Calculated properties

* Cd3O5Si (101) in #129, half a layer of Cd termination above 2 O, from the bulk band edges: HSE06 electron affinity 4.4 eV
* sapphire (Al2O3), titanium–germanium defect pair (Ti_Al–Ge_Al): PBE0 (remark: some electrons of Ge_Al–Ti_Al(-3) may be the host's own) transition level above valence band (-2/-3) 8.24 eV, transition level above valence band (-3/-4) 8.27 eV
* B2NbNi (100) in #62, 2 Ni termination above Nb and, on the other side, Nb termination above B: r2SCAN mean surface energy 3.16 J/m², mean tensile surface stress averaged over directions 2.7 N/m
* quartz-type GeO2, yttrium–silicon defect pair (Y_Ge–Si_Ge): HSE06 (remark: Si_Ge–Y_Ge can rearrange into a lower defect; the host may rearrange around Si_Ge–Y_Ge(+2); Y_Ge can rearrange into a lower defect; the host may rearrange around Y_Ge(+2); a lower state of Y_Ge(+2) may be missing) binding energy (positive if they attract) (Si_Ge(0) + Y_Ge(+2) → Si_Ge–Y_Ge(+2)) 0.06 eV
* GaPt2SbTi2 (001) in #122, half a layer of Pt termination above Ti2GaSb: r2SCAN surface energy 2.0 J/m²
* Mg2Ni3O8 (110) in #12, O termination above O and Mg: r2SCAN+U outer atoms move out from slab middle (O) 0.01 Å
* BaS4Tb2 in #62, terbium on the barium site (Tb_Ba): HSE06 (remark: 4f levels left out) transition level above valence band (+1/0) 2.55 eV, transition level below conduction band (+1/0) 0.03 eV
* AsMg2N3 in #36, vanadium-for-magnesium substitution: r2SCAN with HSE06 band edges transition level above valence band (+3/+2) 0.33 eV, transition level below conduction band (+3/+2) 3.77 eV, transition level above valence band (+2/+1) 1.33 eV, transition level below conduction band (+2/+1) 2.77 eV, transition level above valence band (+1/0) 3.16 eV, transition level below conduction band (+1/0) 0.94 eV
* Bi2O7Pt2 pyrochlore, bismuth on the platinum site (Bi_Pt), in equilibrium with the phases into which the crystal would decompose: r2SCAN with HSE06 band edges formation energy with Fermi level in mid gap 1.08 eV
* Co2Ta9S6 in P-62m: r2SCAN net moment 0.0 μB per atom
* MgS16Ti8 in #164: r2SCAN+rVV10 exfoliation energy 24.0 meV/Å², exfoliation energy 39 meV/atom, layer states at Fermi level 0.44 per eV per atom, layer work function 5.61 eV, layer thickness between outermost nuclei 8.98 Å
* GeLaSe4Tl in #61, thallium-site vacancy (V_Tl): HSE06 (remark: further charges may be stable) transition level above valence band (0/-1) 0.06 eV, transition level below conduction band (0/-1) 1.93 eV
* low quartz (O2Si), fluorine–boron defect pair (F_O–B_Si): HSE06 (remark: B_Si–F_O(-2) has rearranged away from the named sites) binding energy (positive if they attract) (Fermi level at the conduction band's bottom) -0.91 eV
* Fe0.75Ti0.25B in #62, random alloy: r2SCAN energy of formation -0.4 eV per atom
* PbSr (001) in #63, half a layer of PbSr termination above PbSr: r2SCAN tensile surface stress averaged over directions 0.9 N/m
* chalcopyrite As2CdGe in #122, antimony-for-germanium substitution (Sb_Ge): DD-RSH-CAM transition level above valence band (+1/0) 0.59 eV, transition level below conduction band (+1/0) 0.00 eV
* MgO in Fm-3m, interstitial H: HSE06 metastable transition level above valence band (+1/0) 5.52 eV, metastable transition level below conduction band (+1/0) 1.02 eV, metastable transition level above valence band (0/-1) 4.17 eV, metastable transition level below conduction band (0/-1) 2.37 eV
* HfRh4Zn3 in P4/mmm, (101) surface, ending in half a plane of Zn over 2 Rh: r2SCAN outer atoms move out from slab middle (Zn) -0.13 Å
* rhombohedral FLaO, fluorine-site vacancy (V_F): DD-RSH-CAM transition level above valence band (+1/0) 5.52 eV, transition level below conduction band (+1/0) 2.02 eV, transition level above valence band (0/-1) 6.49 eV, transition level below conduction band (0/-1) 1.05 eV
* Fe6Ge2Si in P-62m, (10-10) surface, ending in Fe over Ge: r2SCAN tensile surface stress averaged over directions 2.9 N/m
* C14H16N2O8Zn (010) in #2, half a layer of H termination above O, from the bulk band edges: HSE06 ionization potential 6.2 eV
* WSe0.75S1.25 in #194, random alloy: HSE06 gaps to the conduction edge at other points (K) 1.70 eV
* CuNbO3 in #12, oxygen-site vacancy (V_O), site 4i at 0.13 0 0.44: r2SCAN with HSE06 band edges (remark: further charges may be stable) transition level above valence band (+2/0) 1.51 eV, transition level below conduction band (+2/0) 0.70 eV
* IrMnZr (001) in #74, 2 Mn termination above Zr: r2SCAN work function 4.0 eV